We ran transition-state theory on optB88-vdW//r2SCAN+rVV10 (no better than guessing on published processes) on the initial uptake of HfCl4 after the inhibitor bis(dimethylamino)dimethylsilane (100 Pa; a full layer wherever it stays) on Cu(111) (clean) vs. a-HfO<sub>2</sub> (6.7 OH nm⁻²) (p<sub>precursor</sub> = 10 Pa) (remark: r2SCAN+rVV10 missed its lab check on sticking probabilities; first steps on ideal surfaces, not a film's selectivity; one patch of a glass that a learned potential made; the limits are for a further step that takes 1 s or no time; this approach missed its lab check on selectivity; uptake on HfO2 may be too high) and found that its log10 uptake-rate ratio, Cu(111) over HfO<sub>2</sub>, at 150 °C (lower bound) is -8.1, its log10 uptake-rate ratio, Cu(111) over HfO<sub>2</sub>, at 250 °C (lower bound) is -9.6, its log10 uptake-rate ratio, Cu(111) over HfO<sub>2</sub>, at 350 °C (lower bound) is -10.1, its upper end of the range of log10(rate on Cu(111) / rate on HfO<sub>2</sub>) for uptake at 150 °C is 0.0, its upper end of the range of log10(rate on Cu(111) / rate on HfO<sub>2</sub>) for uptake at 250 °C is 0.0 and its upper end of the range of log10(rate on Cu(111) / rate on HfO<sub>2</sub>) for uptake at 350 °C is 0.5.